First-principles data

[r²SCAN on HSE06 geometries] ordered Hf0.5Zr0.5O2 (Pc, no. 7), silicon–aluminum defect pair (Si(Hf)–Al(Hf)), spin-1/2 center of approximate C1 symmetry in the 0 charge state, polar o-phase, Hf and Zr ordered on alternate (001) planes (remark: a lower, rearranged state exists): integrated spin density summed over all Al sites = -0.01 electrons, integrated spin density summed over all Hf sites = 0.00 electrons, integrated spin density summed over all O sites = 1.02 electrons, integrated spin density summed over all Si sites = 0.00 electrons, integrated spin density summed over all Zr sites = -0.01 electrons
[hybrid DFT (HSE06)] theta-Al2O3, magnesium–magnesium defect pair (Mg(Al)–Mg(Al)), charge 0, spin 1, on the Al site with 6 O at a mean 1.93 Å and the Al site with 6 O at a mean 1.93 Å, about Ci symmetry: integrated spin density summed over all Al sites = -0.03 electrons, integrated spin density summed over all Mg sites = -0.01 electrons, integrated spin density summed over all O sites = 2.04 electrons
[PBEsol on HSE06 geometries] wurtzite AlN (P63mc), C on N's site next to Sc on Al's site, charge 0, spin 1/2, about C3v symmetry: integrated spin density summed over all Al sites = 0.05 electrons, integrated spin density summed over all C sites = 0.62 electrons, integrated spin density summed over all N sites = 0.20 electrons, integrated spin density summed over all Sc sites = 0.13 electrons
[DD-PBE0 on HSE06 geometries] 4H-SiC (P63mc), Al on Si's site next to B on Si's site, 4H polytype, charge -1, spin 1/2, on the hexagonal site of Si and the quasi-cubic site of Si, about Cs symmetry: integrated spin density summed over all Al sites = 0.01 electrons, integrated spin density summed over all B sites = 0.01 electrons, integrated spin density summed over all C sites = 0.93 electrons, integrated spin density summed over all Si sites = 0.06 electrons
[DD-PBE0 on HSE06 geometries] cubic diamond (C), aluminum-vacancy complex (V(C)–Al(C)), defect charge -2, spin quantum number 1/2, local symmetry approx. C2h: integrated spin density summed over all Al sites = 0.03 electrons, integrated spin density summed over all C sites = 0.97 electrons
[PBEsol on HSE06 geometries] baddeleyite (ZrO2), nitrogen–aluminum defect pair (N(O)–Al(Zr)), charge state -1, total spin 1/2, O site with CN = 3 (avg. O–Zr 2.09 Å), point group ≈ C1 (remark: this charge is never the stable one): integrated spin density summed over all Al sites = 0.00 electrons, integrated spin density summed over all N sites = 0.81 electrons, integrated spin density summed over all O sites = 0.19 electrons, integrated spin density summed over all Zr sites = 0.00 electrons